First-principles data

Formula & Symmetry & Method & Formation energy [eV per atom] \\
\hline
PbAlAsSe & P4/mmm & PET-OMat-S (machine-learned potential) & -0.16 \\